Simulation summary

LiZnAuSn in F-43m, no. 216, at 4.5 GPa
functional: PET-OMAD-S (machine-learned potential)
V/N: 16.2 Å³/atom

HfTaTi₂O₈ in Pmmm, no. 47, -1% biaxial strain in the (001) plane
functional: r²SCAN
V/N: 11.2 Å³/atom